Calculations on the reaction O-SiMe3* + OH → O-SiMe2(CH2)* + H2O (hydrogen abstraction by a radical; following O-H* + SiMe3(NMe2) → O-SiMe3* + HNMe2; the grafted Si is bonded to one O of the surface) on α-cristobalite SiO2(101) with 4.9 single silanols per nm² (1.63 nm² cell) with r2SCAN+rVV10 (remark: not checked against measurements; no saddle was found) yield a barrier height with respect to the start of the path of 0.00 eV and a max(E_j − E_i) over all states i and later states j of the reaction path, including the desorbed state of 0.12 eV.
With LAK, we obtain for L21 ScCu₂In (remark: not checked against measurements) a Sharvin conductance per unit area through the (001) plane of 0.513 ×10¹⁵ S/m², a Sharvin conductance per unit area through the (110) plane of 0.527 ×10¹⁵ S/m², a Sharvin conductance per unit area through the (111) plane of 0.562 ×10¹⁵ S/m² and a direction-averaged specific Sharvin conductance of 0.537 ×10¹⁵ S/m².